With r2SCAN+rVV10, we obtain for one CO2 molecule in SiO2 (amorphous, densified) (at one cell's bottleneck, in a ring of 10 Si and 10 O atoms, centred 1.97 Å from the nearest atom of the undisturbed glass, closest contact O to O 2.47 Å, at the transition state) (remark: the glass is a bond-switching model) a highest harmonic frequency from the guest-only partial Hessian of 2460 cm^-1, a 2nd highest harmonic vibrational wavenumber of the guest in the rigid glass of 1380 cm^-1, a 3rd highest harmonic eigenfrequency of the guest with the glass immobilised of 610 cm^-1, a 4th highest harmonic vibrational wavenumber of the guest in the rigid glass of 590 cm^-1, a 5th highest harmonic vibrational wavenumber of the guest in the rigid glass of 310 cm^-1 and a 6th highest harmonic vibrational wavenumber of the guest in the rigid glass of 280 cm^-1.